Calculated properties

compound, symmetry, case, theory, remark, "change in relaxed ideal work of fracture per Ni atom (energy at the new surface minus that in the bulk, negative if embrittling) [eV]", relative shift of the relaxed separation work from the pure-crystal value [%]
Co, "P63/mmc, No. 194", "cleavage through a sheet of Ni on Co sites in the (0001) plane, 4.78 Ni per nm² or 1 per 4 primitive cells of the plane, neutral cell, cut between atomic planes 1.98 Å apart", PBEsol, this method missed its lab check, -0.08, -1.2